Computed values

| compound | space group | case | functional | remark | result |
|---|---|---|---|---|---|
| Os | P6₃/mmc | freestanding (0001) thin film (t = 1.73 nm), 8 ML thick | PBEsol + non-self-consistent spin-orbit coupling on rescaled r2SCAN geometries | - | g(E_F), electronic density of states per atom at the Fermi level 0.777 states/(eV atom) |
| bare TiN(100) | - | reaction imidazole → C3H3N2* + H* (by C-H scission, on the surface's metal atoms), 1.16 nm² cell | RPBE//r2SCAN+rVV10 | not checked against measurements; its electronic state is in doubt | reaction energy with the products still adsorbed, referenced to the separated reactants 0.23 eV |
| a-InGaZnO₄ obtained at a quenching rate of 3 K ps⁻¹ | - | In atom (with a share of the trapped electrons; neighbours O at 2.09, 2.22, 2.32 and 2.33 Å; nearest metal Zn at 2.49 Å; 3.37 Å from the defect) at interstitial H (charge -1; as a hydroxyl; nearest metals Ga at 2.3 Å, Zn at 2.5 Å, Zn at 2.6 Å, In at 3.0 Å and Zn at 3.1 Å) | r²SCAN | a learned potential made the glass; it may ionize in a larger cell; metals trap two of the electrons, and in HSE06 such forms are almost never as stable as charge +1 | sphere-projected s population difference for the same atom (defective minus defect-free) 0.25 |
| a free-standing (001) film of 4 cation layers cut from brookite (Pbca) TiO2 | - | indexed on a 9.2 × 5.4 × 5.1 Å cell, bare | HSE06 on r2SCAN+rVV10 geometries | not checked against measurements; the k-mesh can miss a band edge | electron affinity E_vac − E_C (bulk E_C, avg. of both faces) 4.29 eV |
| gas-phase ion-pair process e⁻ + SiF₂(NH₂)₂ → SiF₂(NH₂)⁺ + NH₂⁻ + e⁻ | - | - | ωB97M-V//ωB97X-D3(BJ) | not checked against measurements | thermodynamic threshold (T = 0 K) 11.86 eV |
| clean α-Al₂O₃(0001) | - | C atom (in C2H5; bonded to 2 H and C, and to Al of the surface; one of 2 alike) of reacted AlEt3 (split into C2H5Al (on O) and 2 × C2H5 (on Al)), adsorbate coverage of 0.73 per nm² | r2SCAN on r2SCAN+rVV10 geometries | other products may be lower | ground-state partial charge on C from Bader analysis -0.63 e; Bader atomic charge q(C) in the core-hole final state, hole charge counted -1.31 e; increase in the adsorbate's Bader electron population with the core hole (an overestimate of the charge transfer) 0.17; highest minus lowest initial-state C 1s core-level shift (CLS) among like atoms 0.10 eV |
| fluorine incorporated in place of oxygen in an amorphous oxide of In, Ga and Zn in the atomic ratio 2:1:3 | - | fourfold-coordinated O site, originally 1.86 Å from Ga, 1.99 and 2.07 Å from two Zn, 2.24 Å from In, Fermi level at the bottom of the conduction band, ½F₂ and ½O₂ as references | r²SCAN | a learned potential made the glass; not checked against measurements; one site in one model | E^f (q = +1) -0.41 eV; E^f (q = -1) 1.24 eV |
| amorphous Ga₂O₃ | - | O atom (bonded to 3 Ga; 3.62 Å from the defect) at interstitial H (charge -1; as a hydroxyl; nearest metals Ga at 2.4 Å, Ga at 2.4 Å, Ga at 2.8 Å, Ga at 3.0 Å and Ga at 3.3 Å) | LAK on r2SCAN geometries | such values missed their lab check; a learned potential made the glass; metals trap two of the electrons, and in HSE06 such forms are almost never as stable as charge +1; includes a lasting rearrangement of the glass | C_Q(¹⁷O) 5.39 MHz |
| hydroxylated m-ZrO₂(1̄11), bridging OH coverage 4.5 nm⁻² | - | H2O adsorbed on a full inhibitor layer of bis(dimethylamino)dimethylsilane (bound by SiMe2(NMe2)2 + H* → SiC4H12N* + C2H7N; 2.3 per nm²), simulation cell cross-section 1.33 nm² | r2SCAN+rVV10 | this method missed its lab check on layers' densities and losses | molecular ΔE_ads (negative for binding) -1.05 eV |
| gaseous ScCl2(SH) | - | name: dichloro(sulfanyl)scandium | B2GP-PLYP-D3(BJ)//ωB97X-D3(BJ) | not checked against measurements | ionization energy without geometry relaxation 10.21 eV; adiabatic IP 9.59 eV; electron affinity (vertical) 1.38 eV; AEA 1.63 eV; first VDE of the corresponding monoanion 1.86 eV |
| bare (0001)-oriented cobalt surface | - | Cl atom (bonded to Mo, and to 3 Co of the surface; one of 2 alike) of intact adsorbed MoCl5, adsorbate coverage of 1.19 per nm² | RPBE ΔSCF on r2SCAN+rVV10 geometries | not checked against measurements; at best metastable, as a reacted form is lower | Cl 2p3/2 core-electron binding energy shift (ΔCEBE) relative to Cl bound to H in an isolated HCl molecule once the adsorbate-free substrate's work function is added -3.60 eV |
| gaseous RuCp2 | - | name: bis(cyclopentadienyl)ruthenium | ωB97X-D3(BJ) | - | ruthenium–carbon distance (centre to ligand) 2.167 Å; angle between the Ru–Cp centroid vectors 180 deg |
| gas-phase electron-impact dissociative ionization e + InH(OH₂) → InH⁺ + H₂O + 2e | - | - | ωB97M-V//ωB97X-D3(BJ) | not checked against measurements | thermodynamic threshold (T = 0 K) 8.29 eV |
| gas-phase oxygen transfer Ir(acac)(CO) + N2O → IrO(acac)(CO) + N2 | - | acac: acetylacetonate | ωB97M-V//ωB97X-D3(BJ) | this method missed its lab check on transition metals' reaction enthalpies; strong spin-orbit coupling is left out | molar reaction enthalpy Δ_rH at T = 298 K -235.7 kJ mol⁻¹; free enthalpy of reaction Δ_rG at 100 °C and 1 bar -238.3 kJ mol⁻¹; free enthalpy of reaction Δ_rG at 200 °C and 1 bar -239.0 kJ mol⁻¹; free enthalpy of reaction Δ_rG at 300 °C and 1 bar -239.9 kJ mol⁻¹; free enthalpy of reaction Δ_rG at 400 °C and 1 bar -240.8 kJ mol⁻¹ |
| amorphous In-Ga-Zn oxide (In:Ga:Zn = 1:4:1) | - | Zn atom (bonded to 4 O; 2.50 Å from the defect) at interstitial H (charge +1; as a hydroxyl; nearest metals Ga at 2.5 Å, Zn at 2.5 Å, In at 3.0 Å, Ga at 3.4 Å and In at 3.4 Å) | HSE06 on r2SCAN geometries | such values missed their lab check; a learned potential made the glass | C_Q(⁶⁷Zn) 23.0 MHz |
| bare (111)-oriented copper surface | - | ordered monolayer of the carboxylic acid C13H10O2 (R-COOH → RCOO* + ½ H2, R = biphenyl-4-yl), molecules packed at 4.55 per nm², 2 to a cell | rev-vdW-DF2 | not checked against measurements | energy of reaction per attached molecule starting from the unfunctionalised substrate and the gas (negative if downhill) -1.27 eV; monolayer formation energy per unit area from the uncoated surface and the gas (negative if favourable) -5.8 eV/nm²; work function of the surface without the monolayer 5.07 eV |
| amorphous HfF₄ | - | reaction Hf* + F* + C2H6(g) → Hf(C2H5)* + HF(g) at a top Hf atom (originally bonded to 6 F), 1.39 nm^2 surface supercell | ωB97M-V//r2SCAN+rVV10 | not checked against measurements; one site of one small amorphous model | ΔE_uptake of the ligand 2.31 eV |
| monoclinic HfO₂ | - | cobalt interstitial, charge +3, spin 1, about Ci symmetry, nucleus: O with 1 Co at 1.84 Å and 3 Hf at 2.19 to 2.28 Å, 1.84 Å from the atom with the most spin, mean of 2 alike | HSE | - | isotropic ¹⁷O hyperfine constant A_iso -2.61 MHz; anisotropic part b of the ¹⁷O hyperfine interaction (A∥ = a_iso + 2b) -3.36 MHz; electric quadrupole interaction constant eQV_zz/h of O-17 -5.22 MHz; η_EFG 0.78; atomic spin population (Voronoi partitioning) -0.009 electrons; atomic p spin population ρ_p (PAW sphere) -0.012 electrons |
| cyclo[CH(CH₂CH₃)CH₂CH₂CH₂CH₂]* -> cyclo[C(CH₂CH₃)CH₂CH₂CH₂CH₂]* + H* on Si-terminated NiSi₂(111) | - | - | rev-vdW-DF2 | this method missed its lab check | barrier height from the adsorbed reactant to the transition state 1.55 eV; E_TS − E(gas-phase reactant) 1.02 eV |
| gaseous TeOF3 | - | name: trifluorooxotellurium | ωB97M-V//ωB97X-D3(BJ) | a ground state's spin is unsure | ΔE_relax (cation, neutral geometry → cation geometry) -1.56 eV |
| Si₀.₅Ge₀.₅(100)-(2×1) with its dimer atoms each bearing one H | - | etch step (*Si)2(*SiH)GeH + Cl2(g) → (*Si)2GeHCl + *SiHCl (Cl2 breaking the Ge-Si dimer bond), starting geometry around one Ge atom: Ge-H bond of 1.54 Å, Ge-Si bonds of 2.40, 2.41 and 2.44 Å, in a cell of 1.22 nm² | r2SCAN+rVV10 | not checked against measurements; one random arrangement of the alloy | adsorption energy before reaction (negative if bound) -0.26 eV; energy change from the separated reactants to the product -3.21 eV; reaction energy relative to the separated reactants, at the most favorable site found -3.36 eV |
| hydrogen interstitial defect in a-Ga-Zn-O, Ga/Zn = 1/5 | - | 150-atom supercell, sample 5 | r2SCAN + transition-state theory | a learned potential made the glass; the activation energy is too high, to judge by measurements | log₁₀(D / cm² s⁻¹) in charge state +1 at 100 °C -17.0; log₁₀(D / cm² s⁻¹) in charge state +1 at 200 °C -13.5; log₁₀(D / cm² s⁻¹) in charge state +1 at 300 °C -11.2; log₁₀(D / cm² s⁻¹) in charge state +1 at 400 °C -9.6 |
| (2×1) Si(100) with one hydrogen atom chemisorbed on each atom of the surface dimers | - | etch step (*O)(*Si)(*SiH)SiH + HCl(g) → (*Si)(*SiH)SiHCl + *OH (HCl breaking the Si-O back bond; O inserted in one of its back bonds), supercell cross-section 1.18 nm² | transition-state theory on r2SCAN+rVV10 | this method missed its lab check on barriers | decadic logarithm of the barrier-crossing frequency per vacant site in s⁻¹ from the gas at 1 Torr and 25 °C -11.1; decadic logarithm of the barrier-crossing frequency per vacant site in s⁻¹ from the gas at 1 Torr and 250 °C -5.3; decadic logarithm of the barrier-crossing frequency per vacant site in s⁻¹ from the gas at 1 Torr and 600 °C -2.1; log10(k/s⁻¹) for barrier crossing from the adsorbed state at 25 °C -6.1; log10(k/s⁻¹) for barrier crossing from the adsorbed state at 250 °C 1.6; log10(k/s⁻¹) for barrier crossing from the adsorbed state at 600 °C 5.6 |
| N on O's site in amorphous In-Ga-Zn oxide (In:Ga:Zn = 2:1:2) | - | at an O site originally bonded to Ga at 1.90 Å, In at 2.04 Å, In at 2.11 Å | r²SCAN | a learned potential made the glass; not checked against measurements, and a related check on crystals missed; a single hole may be bound too weakly; one site in one model | effective Hubbard correlation energy U of the defect -0.21 eV |
| gas-phase reaction Ge(OEt)2 → Ge(OEt) + OEt | - | - | a collision-limit estimate on PBE0-D3(BJ) | not checked against measurements | upper bound on log10(k∞/s⁻¹) at 200 °C -20.5; upper bound on log10(k∞/s⁻¹) at 300 °C -13.4; upper bound on log10(k∞/s⁻¹) at 400 °C -8.4 |
| polar orthorhombic (Pca21) Hf₀.₅Zr₀.₅O₂ with In on 12.5% of the cation sites and compensating vacancies on 3.12% of the O sites | - | σ = 0, Hf₁₄Zr₁₄In₄O₆₂ SQS (one configuration), monodomain, direction 1 = longest axis, direction 3 = +P defined from the fluorite structure | DFT-LDA | not checked against measurements; the polar phase is strongly distorted | piezoelectric constant e31 0.43 C m⁻²; piezoelectric constant e32 -1.13 C m⁻²; piezoelectric constant e15 0.45 C m⁻²; piezoelectric constant e24 1.16 C m⁻² |
| a-Al₂O₃ on a-InGa₃Zn₂O₈ | - | O atom (bonded to 1 W at 1.88 Å, 1 Ga at 1.94 Å and 1 Zn at 1.96 Å; bonded to the added W; 1.8 Å into the amorphous InGa3Zn2O8 from the interface) at W on Ga's site with added H (charge +4; 2.8 Å into the amorphous InGa3Zn2O8 from the interface) in a stack | HSE | one small model of the interface; includes a wider rearrangement of the stack; a lower structure may be missing | ground-state intrinsic atomic orbital (IAO) charge on the oxygen atom -0.82 e |
| elementary step cyclo[CH(SiH₃)CHCHCHCH]* → cyclo[CH(SiH₂)CHCHCHCH]* + H* on ScSi(010) (Sc/Si termination, lattice parameters c < a < b) | - | - | RPBE//rev-vdW-DF2 | the program warned about an electronic state | barrier height from the adsorbed reactant to the transition state 0.30 eV; E_TS − E(gas-phase reactant) -0.59 eV |
| N(CH₃)₂_ads + NH₃_ads → HN(CH₃)₂_ads + NH₂_ads over Mo(111) | - | - | optB88-vdW//rev-vdW-DF2 | the same calculation in rev-vdW-DF2 missed its lab check | activation energy E_a (reference: reactants adsorbed separately) 0.66 eV |
| single Y atom on freestanding graphene with a divacancy whose 4 edge carbons each bind a single H | - | at the highest point of the minimum-energy path through the sheet | r2SCAN+rVV10 | - | distance of the atom from the monolayer mid-plane 0.00 Å; net atomic charge of Y from Bader analysis 1.70 e; minimum Y–C distance 2.27 Å; minimum Y–H distance 2.28 Å; E_def of the sheet 3.30 eV |
| amorphous Ni₅₀Zr₅₀ with one Ni atom replaced by Al | - | avg. over sites | PBEsol on r2SCAN geometries | not checked against measurements; a learned potential made the glass; some hops differ from the host atom's; only 2 sites gave a value; sites were chosen for an easy hop of the host's atom | binding energy to a neighboring Ni vacancy (positive = attractive) 0.22 eV |
| diffusion of the Si vacancy along the (103)[010] symmetric tilt grain boundary in C11b MoSi2 | - | - | RPBE | not checked against measurements | point-defect segregation energy from bulk MoSi₂ (negative if exothermic) -1.78 eV |